crystal; space group; case; theory; remark; result
rhombohedral LaAlO3; R-3c; Sr on La's site next to interstitial H, charge 0; r²SCAN; such values missed their lab check; "defect-induced change in the 1s binding energy of one oxygen atom 3.2 Å from the center of the defect (initial-state model, relative to the perfect crystal) -0.16 eV; defect-induced change in the 1s binding energy of one oxygen atom 3.3 Å from the center of the defect (initial-state model, relative to the perfect crystal) -0.05 eV; defect-induced change in the 1s binding energy of one oxygen atom 3.5 Å from the center of the defect (initial-state model, relative to the perfect crystal) -0.03 eV; O 1s binding energy shift from the defect-free crystal in the initial-state approximation, for one atom 3.7 Å from the defect centre (lower value of 2 site types at this distance) -0.06 eV; initial-state chemical shift of the oxygen 1s binding energy, referenced to the perfect lattice, for the atom with the higher value of 2 distinct kinds lying 3.7 Å from the centre of the defect 0.01 eV; defect-induced change in the 1s binding energy of one oxygen atom 4.1 Å from the center of the defect (initial-state model, relative to the perfect crystal) 0.15 eV"
A-type La2O3; -; (H_i–Ge_La) defect complex, q = +2; r²SCAN; such values missed their lab check; "defect-induced change in the 1s binding energy of one oxygen atom 1.4 Å from the center of the defect (initial-state model, relative to the perfect crystal) 1.28 eV; defect-induced change in the 1s binding energy of one oxygen atom 1.7 Å from the center of the defect (initial-state model, relative to the perfect crystal) 1.19 eV; defect-induced change in the 1s binding energy of one oxygen atom 2.2 Å from the center of the defect (initial-state model, relative to the perfect crystal) 1.57 eV; defect-induced change in the 1s binding energy of one oxygen atom 2.7 Å from the center of the defect (initial-state model, relative to the perfect crystal) 1.23 eV; defect-induced change in the 1s binding energy of one oxygen atom 2.8 Å from the center of the defect (initial-state model, relative to the perfect crystal) 1.13 eV; defect-induced change in the 1s binding energy of one oxygen atom 3.5 Å from the center of the defect (initial-state model, relative to the perfect crystal) -0.17 eV"
cubic Y2O3; -; (Zr_Y–Zr_Y) defect complex, charge state 0, at the Y site coordinated by 6 O at 2.25–2.33 Å; r²SCAN; such values missed their lab check; "defect-induced change in the 1s binding energy of one oxygen atom 3.7 Å from the center of the defect (initial-state model, relative to the perfect crystal) -0.11 eV; defect-induced change in the 1s binding energy of one oxygen atom 3.9 Å from the center of the defect (initial-state model, relative to the perfect crystal) 0.11 eV; defect-induced change in the 1s binding energy of one oxygen atom 4.4 Å from the center of the defect (initial-state model, relative to the perfect crystal) -0.35 eV"
HfZrO4; Pc; Al on Hf's site next to Ti on Hf's site, polar orthorhombic phase, Hf and Zr in alternate (001) planes, charge -1; r²SCAN; such values missed their lab check; "initial-state chemical shift of the oxygen 1s binding energy, referenced to the perfect lattice, for the atom with the higher value of 2 distinct kinds lying 2.9 Å from the centre of the defect 0.04 eV; defect-induced change in the 1s binding energy of one oxygen atom 3.2 Å from the center of the defect (initial-state model, relative to the perfect crystal) -0.33 eV; O 1s binding energy shift from the defect-free crystal in the initial-state approximation, for one atom 3.5 Å from the defect centre (lower value of 2 site types at this distance) -0.61 eV; initial-state chemical shift of the oxygen 1s binding energy, referenced to the perfect lattice, for the atom with the higher value of 2 distinct kinds lying 3.5 Å from the centre of the defect -0.12 eV; O 1s binding energy shift from the defect-free crystal in the initial-state approximation, for one atom 3.7 Å from the defect centre (lower value of 2 site types at this distance) -0.34 eV; initial-state chemical shift of the oxygen 1s binding energy, referenced to the perfect lattice, for the atom with the higher value of 2 distinct kinds lying 3.7 Å from the centre of the defect 0.19 eV"
m-HfO2; -; (Cu_i–Al_Hf) defect complex, q = +2; r²SCAN; such values missed their lab check; "initial-state ΔE_B(O 1s), defective minus perfect crystal, for a single atom 2.8 Å from the defect centre (highest signed value of 3 site types there) 1.78 eV; O 1s binding energy shift from the defect-free crystal in the initial-state approximation, for one atom 2.9 Å from the defect centre (lower value of 2 site types at this distance) 0.20 eV; initial-state chemical shift of the oxygen 1s binding energy, referenced to the perfect lattice, for the atom with the higher value of 2 distinct kinds lying 2.9 Å from the centre of the defect 1.72 eV; defect-induced change in the 1s binding energy of one oxygen atom 3.7 Å from the center of the defect (initial-state model, relative to the perfect crystal) 0.48 eV; defect-induced change in the 1s binding energy of one oxygen atom 5.5 Å from the center of the defect (initial-state model, relative to the perfect crystal) 0.55 eV"
HfSiO4; I41/amd; La on Hf's site next to a vacancy of O, charge -1; r²SCAN; such values missed their lab check; "defect-induced change in the 1s binding energy of one oxygen atom 2.3 Å from the center of the defect (initial-state model, relative to the perfect crystal) -0.42 eV; initial-state O 1s core-level binding-energy shift relative to the perfect crystal, averaged over 2 atoms 2.5 Å from the defect center -0.54 eV; initial-state O 1s core-level binding-energy shift relative to the perfect crystal, averaged over 2 atoms 2.6 Å from the defect center -0.72 eV; O 1s BE shift vs. the defect-free crystal in the initial-state approximation (single atom 3.3 Å from the defect centre, 3rd highest in value of 3 environments at this distance) -0.76 eV; initial-state O 1s core-level binding energy shift relative to the pristine crystal for an atom 3.3 Å from the defect center (2nd highest value among 3 inequivalent site types at that distance) -0.61 eV; mean initial-state O 1s core-level shift (ΔBE) from the perfect lattice for 2 atoms in the shell 3.3 Å from the defect center, highest in value of the shell's 3 environments -0.10 eV"
β-Ga2O3; -; (Zr_Ga–Be_Ga) defect complex, defect charge 0, Ga sites with CN = 4 (host Ga–O 1.84–1.87 Å) and CN = 6 (host Ga–O 1.94–2.08 Å); r²SCAN; such values missed their lab check; "defect-induced change in the 1s binding energy of one oxygen atom 1.0 Å from the center of the defect (initial-state model, relative to the perfect crystal) -0.23 eV; defect-induced change in the 1s binding energy of one oxygen atom 1.9 Å from the center of the defect (initial-state model, relative to the perfect crystal) -0.35 eV; initial-state O 1s core-level binding-energy shift relative to the perfect crystal, averaged over 2 atoms 2.5 Å from the defect center 0.28 eV; defect-induced change in the 1s binding energy of one oxygen atom 2.8 Å from the center of the defect (initial-state model, relative to the perfect crystal) -0.65 eV; defect-induced change in the 1s binding energy of one oxygen atom 2.9 Å from the center of the defect (initial-state model, relative to the perfect crystal) -0.64 eV; defect-induced change in the 1s binding energy of one oxygen atom 3.1 Å from the center of the defect (initial-state model, relative to the perfect crystal) 0.07 eV"
tetragonal SrTiO3; I4/mcm; Mg on Ti's site next to Nb on Ti's site, charge -1; r²SCAN; such values missed their lab check; "defect-induced change in the 1s binding energy of one oxygen atom 0.2 Å from the center of the defect (initial-state model, relative to the perfect crystal) -0.04 eV; O 1s binding energy shift from the defect-free crystal in the initial-state approximation, for one atom 2.7 Å from the defect centre (lower value of 2 site types at this distance) -0.31 eV; initial-state chemical shift of the oxygen 1s binding energy, referenced to the perfect lattice, for the atom with the higher value of 2 distinct kinds lying 2.7 Å from the centre of the defect 0.19 eV; initial-state O 1s core-level binding energy shift relative to the pristine crystal, averaged over 2 atoms at 2.8 Å from the defect center (lower value of 2 inequivalent site types at that distance) -0.34 eV; average initial-state O 1s core-level shift (CLS, binding-energy scale) from pristine bulk for 2 atoms in the shell 2.8 Å from the defect center, higher in value of the shell's 2 environments 0.23 eV; O 1s binding energy shift from the defect-free crystal in the initial-state approximation, for one atom 2.9 Å from the defect centre (lower value of 2 site types at this distance) -0.36 eV"
α-Al2O3; -; (Zr_Al–C_O) defect complex, q = +1; r²SCAN; such values missed their lab check; "defect-induced change in the 1s binding energy of one oxygen atom 3.1 Å from the center of the defect (initial-state model, relative to the perfect crystal) 0.48 eV; defect-induced change in the 1s binding energy of one oxygen atom 3.2 Å from the center of the defect (initial-state model, relative to the perfect crystal) 0.20 eV; defect-induced change in the 1s binding energy of one oxygen atom 3.5 Å from the center of the defect (initial-state model, relative to the perfect crystal) 0.24 eV; O 1s binding energy shift from the defect-free crystal in the initial-state approximation, for one atom 3.7 Å from the defect centre (lower value of 2 site types at this distance) 0.08 eV; initial-state chemical shift of the oxygen 1s binding energy, referenced to the perfect lattice, for the atom with the higher value of 2 distinct kinds lying 3.7 Å from the centre of the defect 0.54 eV; defect-induced change in the 1s binding energy of one oxygen atom 4.3 Å from the center of the defect (initial-state model, relative to the perfect crystal) 0.58 eV"
zircon-type ZrSiO4; -; (P_Si–N_O) defect complex, q = -2; r²SCAN; such values missed their lab check; "initial-state O 1s core-level binding-energy shift relative to the perfect crystal, averaged over 2 atoms 1.9 Å from the defect center -0.26 eV; defect-induced change in the 1s binding energy of one oxygen atom 2.3 Å from the center of the defect (initial-state model, relative to the perfect crystal) -2.16 eV; defect-induced change in the 2p binding energy of one silicon atom 2.9 Å from the center of the defect (initial-state model, relative to the perfect crystal) -0.64 eV; initial-state O 1s core-level binding-energy shift relative to the perfect crystal, averaged over 2 atoms 3.1 Å from the defect center -0.84 eV; initial-state O 1s core-level binding energy shift relative to the pristine crystal, averaged over 2 atoms at 3.3 Å from the defect center (lower value of 2 inequivalent site types at that distance) -0.67 eV; initial-state chemical shift of the oxygen 1s binding energy, referenced to the perfect lattice, for the atom with the higher value of 2 distinct kinds lying 3.3 Å from the centre of the defect -0.63 eV"
MgO; -; (Ti_Mg–Na_Mg) defect complex, q = +1; r²SCAN; such values missed their lab check; "initial-state O 1s core-level binding-energy shift relative to the perfect crystal, averaged over 2 atoms 1.5 Å from the defect center 1.31 eV; initial-state O 1s core-level binding-energy shift relative to the perfect crystal, averaged over 2 atoms 2.5 Å from the defect center 1.45 eV; initial-state O 1s core-level binding-energy shift relative to the perfect crystal, averaged over 2 atoms 2.6 Å from the defect center -0.10 eV; initial-state O 1s core-level binding-energy shift relative to the perfect crystal, averaged over 2 atoms 3.3 Å from the defect center 1.24 eV; initial-state O 1s core-level binding-energy shift relative to the perfect crystal, averaged over 2 atoms 3.4 Å from the defect center -0.18 eV"
monoclinic ZrO2; P2_1/c; (V_O–Hf_Zr) defect complex, charge state +2, at the O site coordinated by 3 Zr at 2.05–2.16 Å; r²SCAN; such values missed their lab check; "initial-state chemical shift of the oxygen 1s binding energy, referenced to the perfect lattice, for the atom with the higher value of 2 distinct kinds lying 3.2 Å from the centre of the defect 0.70 eV; defect-induced change in the 1s binding energy of one oxygen atom 3.4 Å from the center of the defect (initial-state model, relative to the perfect crystal) 0.43 eV; O 1s binding energy shift from the defect-free crystal in the initial-state approximation, for one atom 3.5 Å from the defect centre (lower value of 2 site types at this distance) 0.32 eV; initial-state chemical shift of the oxygen 1s binding energy, referenced to the perfect lattice, for the atom with the higher value of 2 distinct kinds lying 3.5 Å from the centre of the defect 0.62 eV; defect-induced change in the 1s binding energy of one oxygen atom 3.6 Å from the center of the defect (initial-state model, relative to the perfect crystal) 0.44 eV; defect-induced change in the 1s binding energy of one oxygen atom 3.7 Å from the center of the defect (initial-state model, relative to the perfect crystal) 0.34 eV"
hexagonal GeO2; -; (Y_Ge–P_Ge) defect complex, q = 0; r²SCAN; such values missed their lab check; "defect-induced change in the 1s binding energy of one oxygen atom 3.0 Å from the center of the defect (initial-state model, relative to the perfect crystal) 0.79 eV; defect-induced change in the 1s binding energy of one oxygen atom 3.4 Å from the center of the defect (initial-state model, relative to the perfect crystal) -1.52 eV; defect-induced change in the 2p binding energy of one germanium atom 3.4 Å from the center of the defect (initial-state model, relative to the perfect crystal) 0.56 eV; defect-induced change in the 2p binding energy of one germanium atom 3.9 Å from the center of the defect (initial-state model, relative to the perfect crystal) 0.46 eV; defect-induced change in the 2p binding energy of one germanium atom 4.1 Å from the center of the defect (initial-state model, relative to the perfect crystal) -0.53 eV; defect-induced change in the 2p binding energy of one germanium atom 4.3 Å from the center of the defect (initial-state model, relative to the perfect crystal) -0.64 eV"
α-SnO; P4/nmm; Na on Sn's site next to a vacancy of O, charge +1; r²SCAN; such values missed their lab check; "defect-induced change in the 1s binding energy of one oxygen atom 4.9 Å from the center of the defect (initial-state model, relative to the perfect crystal) 0.42 eV; defect-induced change in the 1s binding energy of one oxygen atom 6.0 Å from the center of the defect (initial-state model, relative to the perfect crystal) 0.29 eV"